Calculated properties

* (10-10)-oriented α-F3Ga surface, 5.8 Å film: r²SCAN electron affinity (EA) 5.14 eV
* (11-20)-oriented Br3LiSn surface (No. 161), 10.8 Å film: r²SCAN ionization potential 6.52 eV
* MgInGa4O8 (F-43m): r²SCAN reflectance at 589 nm 5.548 %, optical constant n at 589 nm 1.008, absorption index k at 589 nm 0.487, optical constant n at 193 nm 2.326, absorption index k at 193 nm 0.403
* CaCl2 (P42/mnm), (101) surface, 6.9 Å film: mBEEF ionization potential 7.93 eV